Computed values

β-Si3N4(0001) with OH and NH coverages of 6.0 and 6.0 nm⁻², band of the antisymmetric C-H stretch of CH3 bonded to N (the higher in wavenumber of 2 such; 3 modes per cell) at the reacting site after the step O-H* + Hf(NMe2)4 → O-Hf(NMe2)3* + HNMe2, 1.5 nm² surface cell by rev-vdW-DF2 (remark: the product may have lower forms) → average length of the stretching bonds 1.101 Å
gaseous Al(C2H5)2(CH3S) by ωB97X-D3(BJ) → electric dipole moment 1.83 D
Zn2SiO4 glass, reaction Si-O + HCl → Si-Cl + H-O of one molecule with one Si-O bond, minimum over the sampled bonds of this type by PBE0-D3(BJ) on r²SCAN+rVV10 geometries (remark: the same calculation in r2SCAN+rVV10 missed its lab check on reaction energies; a learned potential made the glass; the search is unsure in glasses with a metal) → ΔE_r with respect to the isolated gas molecule and the empty glass host (exothermic if < 0) -0.37 eV
Pca2_1 HfO2 (011) slab in vacuum (8 cation layers), 37 Å² surface cell with 1 × (3 O removed, 2 N substituted in) on each side, polar along [001] by r²SCAN on r²SCAN+rVV10 geometries (remark: not checked against measurements) → vacuum level offset ΔE_vac (positive polar face minus negative polar face) -0.70 eV
the reaction SiH4* → SiH3* + H* on Si-terminated CoSi2(111) precovered with 6.3 CH2CHCH2 per nm², 1.12 nm² cell by harmonic transition-state theory on rev-vdW-DF2 (remark: this method missed its lab check on clean surfaces' barriers; the surface itself rearranges; the layer rearranges into a higher form than its reference, and a lower one may exist; the barrier may be too high, as the path starts above the reactants' lowest state; the search may have missed a lower arrangement of the layer; the barrier may be too low, as DFT didn't follow the whole path) → log10 of the backward rate constant in site⁻¹ s⁻¹ at 300 °C and unit coverages -2.4
substitutional Al on an Ga site with added H near the amorphous Al2O3/amorphous InGaZnO4 interface, at a depth of 2.6 Å in amorphous InGaZnO4 from interface 2 by HISS (remark: one site in one model; shallow levels aren't counted) → stable charge q between the valence and conduction band edges of a-InGaZnO4 1 e
amorphous In-Ga-Zn oxide (In:Ga:Zn = 1:3:6), Zn atom (bonded to 5 O at 1.90 to 2.32 Å), defect-free, quenched sample 7 by HSE06 on r²SCAN geometries (remark: such values missed their lab check; a learned potential made the glass; the sign means little, as η is near 1) → QCC C_Q for Zn-67 -14.1 MHz
bare (111)-oriented iridium surface, ordered monolayer of the thiol C6H6S (R-SH → RS* + ½ H2, R = phenyl), 4.49 × 10¹⁴ molecules/cm², 2 per cell by rev-vdW-DF2 (remark: this kind of calculation missed its lab check; such tilts were far too large) → average angle between the molecular tails and the surface normal 27 °
non-crystalline SiO2 layer over a non-crystalline InGaZnO4 underlayer, added F atom (bonded to 1 Ga at 1.91 Å and 1 In at 2.20 Å with an angle of 154°; 6.4 Å into the amorphous InGaZnO4 from the interface) at an O vacancy with added F (charge +1; 6.4 Å into the amorphous InGaZnO4 from the interface) in a stack by r²SCAN ΔSCF on HSE06 geometries (remark: atoms' shifts narrowly missed their lab check; one small model of the interface) → XPS binding energy of F 1s from the valence-band edge of amorphous InGaZnO4, with single-line calibration to experiment 683.94 eV
reactant complex of the gas-phase reaction MoCp2 + Si(OH)(CH3)(OSiH3)2 → MoH(OSi(CH3)(OSiH3)2)Cp2, triplet; second reactant: a molecular model of a silanol beside a methyl; surface modeled: a low-k organosilicate by ωB97X-D3(BJ) → S − S(separated reactants) at 298 K and 1 bar -184.4 J/(mol K), Hirshfeld charge of the first reactant fragment 0.08 e, α minus β electron population on the first reactant's atoms 1.96
am-SiO2 with a surface OH concentration of 4.1 per nm², P atom (in ClP; bonded to Cl, and to 2 O of the surface) of the adsorbed product of the step O-H* + O-PCl2* → (O)2PCl* + HCl (earlier: PCl3 binds at O-H and loses Cl as HCl), adsorbed at an areal density of 0.69/nm² by PBEsol ΔSCF on r²SCAN+rVV10 geometries (remark: not checked against measurements; one small patch, and a learned potential made the glass; the surface is metastable, as it has a lower form; the product may have lower forms) → P 2p3/2 CLS relative to P coordinated to 3 Cl in an isolated PCl3 molecule -0.64 eV
bare Si(111), with adatoms and rest atoms (2×2), surface Si atom (bonded to 3 Si, and to Hf of the adsorbate; 1.0 Å below the adsorbate-free surface's top heavy atom) beside intact adsorbed HfCl4, coverage 0.65 per nm² by r²SCAN+rVV10 (remark: the real surface's full reconstruction is left out; partly dissociated, with a bond stretched by over 18%; at best metastable, as a reacted form is lower) → min. Si-Si bond distance 2.34 Å, longest Si–Si bond length 2.36 Å, bond length between surface Si and adsorbate Hf 2.73 Å
BeO, layered hexagonal, buckling suppressed by constraint, Mg dopant on 8.33% of cation sites, σ = 0, single SQS configuration, Be44Mg4O48 by r²SCAN+rVV10 (remark: not checked against measurements) → lattice constant a 2.745 Å, unit-cell parameter c 4.951 Å
the reaction MoO2Br2* → MoOBr2* + O* on Si-terminated tetragonal MoSi2(112) precovered with 12.1 O per nm², 1.24 nm² cell by RPBE//rev-vdW-DF2 (remark: the layer has a lower arrangement that the search missed; the surface itself rearranges; may include a further rebuilding of the surface; only an estimate, as no saddle converged; it binds differently on the clean surface) → ΔΔE_TS (covered − clean, each vs. gas phase) 1.99 eV
a-InGaZnO (In:Ga:Zn = 1:1:2), O atom (bonded to 4 Zn; 3.72 Å from the defect) at an O vacancy (charge +2; the missing O was bonded to 2 Ga and 1 Zn; nearest metals Zn at 2.6 Å, Ga at 2.9 Å, Ga at 3.0 Å, Zn at 3.1 Å and Zn at 3.2 Å) by r²SCAN (remark: not checked against measurements; a learned potential made the glass; includes a lasting rearrangement of the glass; without the cell's charged background, about 0.2 eV higher per unit of positive charge; with the core hole its sign may differ) → O 1s XPS binding energy shift (initial-state approximation) referenced to the mean of all O sites in the defect-free film -0.27 eV, O 1s binding energy shift in the initial-state approximation, relative to the same atom without the defect 0.01 eV
C2H5(ads) on CH2CHCH2-precovered Ru(0001) with a CH2CHCH2 areal density of 2.9 × 10^14 cm⁻², supercell area of 1.02 nm² by rev-vdW-DF2 → minimum adsorbate–surface C–Ru distance 2.17 Å, minimum adsorbate–surface H–Ru distance 1.97 Å, longest intra-adsorbate C-H bond length 1.16 Å, C–C bond distance in the adsorbate 1.53 Å
added Be atom in a-Ni50Zr50, starting positions at the largest voids, after relaxation, mean over sites by RPBE on r²SCAN geometries (remark: not checked against measurements; a learned potential made the glass; other atoms move most in some hops) → solution energy at the easiest hop's saddle against bulk Be 0.51 eV
cubic AlPt in P213, No. 198, substrate-free layer, 1.22 nm thick, parallel to the (100) plane, film of 10 atomic layers, two mixed Al/Pt surfaces cut 0.92 Å above the underlying Al/Pt layer, top surface covered with an ordered hydrogen adlayer of 4.2 atoms nm⁻² by PBEsol on rescaled r²SCAN geometries (remark: not checked against measurements) → E_ads per H atom (vs. ½ H2, negative = exothermic, ZPE excluded) -0.37 eV
amorphous ternary oxide containing indium and gallium in a mole ratio of 2 to 1, O atom (bonded to 3 In at 2.06 to 2.28 Å), defect-free, melt-quenched sample 3 by r²SCAN (remark: such values missed their lab check; a learned potential made the glass) → electric quadrupole coupling constant C_Q of the O-17 nucleus 6.38 MHz, electric field gradient asymmetry parameter 0.32
O diffusion along the coincidence interface of Ru(0001) with O-terminated α-quartz SiO2(0001), domain-matched at 13:4 surface unit cells, 13.9° twist, SiO2 carrying strains of -0.9% and -0.9% by PBEsol (remark: the same calculation in r2SCAN missed its lab check; an idealized interface; some host atoms leave their sites in the lowest form) → solute segregation energy from the preferred site in bulk ruthenium (negative for binding) -3.62 eV
theta-Al2O3, hafnium–hafnium defect pair (HfAl–HfAl), most stable geometry for each charge state by HSE06 (remark: not checked against measurements) → defect relaxation volume in charge state +1 at E_F = E_VBM 22.4 Å³, trace of the relaxation volume tensor for q = +1, E_F at the CBM 29.7 Å³
LaAlO3 glass, reaction La-O + CH3OH → La-OCH3 + H-O of one molecule with one La-O bond, one typical site with d(La–O) = 2.33 Å, CN(attacked La) = 7 O, CN(leaving O) = 1 Al + 2 La, angles at O = 98° and 131° to this bond by PBE0-D3(BJ) on r²SCAN+rVV10 geometries (remark: a learned potential made the glass; the attacked bond doesn't fully break) → calculated supercell band gap at Γ in the product state 5.81 eV
Rh2Si in Pnma, Co2Si-type structure, axes b < a < c, in shear on (101) along [010], other stresses relaxed by r²SCAN (remark: this method missed its lab check) → theoretical shear strength at the first true-stress peak 10.3 GPa, ideal-strength-to-shear-modulus ratio 0.087
bixbyite In2O3 in Ia-3, Mg on In's site next to Si on In's site, charge 0, C1 symmetry, local vibrational mode: the highest of 6 found about its light atoms, mainly a stretch of O-Si by PBEsol at r²SCAN's lattice (remark: its lab check passed, but had no case like this; the structure may be metastable in r2SCAN; further local modes may be missing) → harmonic frequency 753 1/cm
amorphous In-Zn oxide (In:Zn = 1:3), O atom (bonded to 1 In and 3 Zn; 2.75 Å from the defect) at an O vacancy (charge +2; the missing O was bonded to 2 In and 2 Zn; nearest metals Zn at 2.1 Å, Zn at 2.5 Å, In at 2.5 Å, Zn at 2.9 Å and In at 2.9 Å) by LAK on r²SCAN geometries (remark: such values missed their lab check; a learned potential made the glass; includes a lasting rearrangement of the glass) → electric quadrupole coupling constant C_Q of the O-17 nucleus -2.16 MHz
a-InGaZnO (In:Ga:Zn = 2:1:1), O atom (bonded to 1 In, 1 Ga and 2 Zn; 3.30 Å from the defect) at interstitial H (charge +1; as a hydroxyl; nearest metals Ga at 2.3 Å, In at 2.6 Å, In at 2.8 Å, Ga at 3.1 Å and In at 3.2 Å) by r²SCAN (remark: not checked against measurements; a learned potential made the glass; includes a lasting rearrangement of the glass; without the cell's charged background, about 0.2 eV higher per unit of positive charge; with the core hole its sign may differ) → O 1s XPS binding energy shift (initial-state approximation) referenced to the mean of all O sites in the defect-free film 0.12 eV, O 1s binding energy shift in the initial-state approximation, relative to the same atom without the defect -0.04 eV
zinc-blende ZnSe in F-43m, vacancy of Zn, net spin 1 μB at charge +1 and 0 μB at charge 0 by HISS (remark: the same atoms are lower as another defect; from an extrapolated curve; such barriers missed their lab check, and real ones can be far lower) → classical hole capture barrier at charge 0 from the configuration coordinate diagram 0.01 eV, Marcus barrier for valence-band hole capture by the 0 charge state 0.02 eV
aqueous Si(OSiH3)F2-OSiH3 + F⁻ reaction (Si–O cleavage, SiO2 cluster model), 2 additional explicit water molecules, 1 M etchant, associative mechanism by DLPNO-CCSD(T)/CBS//B3LYP-D4 plus ωB97M-V/SMD solvation (remark: this method missed its lab check; no saddle was found, so a constrained structure stands in for it; in ωB97M-V/SMD it lies below a neighboring minimum, so is no barrier from that side) → Gibbs free energy change at 25 °C from the separated reactants to transition state 1 (Si-F bond-forming step) 34.0 kJ/mol
bromellite (BeO), hydrogen–hydrogen defect pair (H_i–H_i), charge 0, C3v symmetry, local vibrational mode: the 2nd highest of 3, mainly a rattling of the whole H2 molecule, 2-fold degenerate by RPBE at r²SCAN's lattice → harmonic frequency 1502 1/cm
HfSiO4 in I41/amd, Co on Hf's site, charge +1, spin 3, about C1 symmetry, nucleus: O with 1 Si at 1.63 Å, 1 Co at 1.97 Å and 1 Hf at 2.25 Å, 1.97 Å from the atom with the most spin by r²SCAN on HSE06 geometries (remark: a lower, rearranged state exists; the ground state is unsure; in a test radical the isotropic part was over 25% off the all-electron value) → ¹⁷O Fermi contact term -14.0 MHz, anisotropic part b of the ¹⁷O hyperfine interaction (A∥ = a_iso + 2b) 2.36 MHz
the reaction NH2NH* → NH2N* + H* on Rh(100) by RPBE//rev-vdW-DF2 → energy barrier for the surface reaction from the adsorbed initial state 0.94 eV
the reaction Ni2Al3(s) + Ni(CH2CHCH2)Cp(g) → 3 NiAl(s) + 11/2 C(s) + 5/2 CH4(g) by RPBE//rev-vdW-DF2 (remark: this method missed its lab check, putting depositions too far uphill) → ΔE_el for the reaction -4.42 eV, ΔG_rxn (200 °C, each gas at 1 bar) -5.21 eV, ΔG_rxn (300 °C, each gas at 1 bar) -5.36 eV, ΔG_rxn (400 °C, each gas at 1 bar) -5.50 eV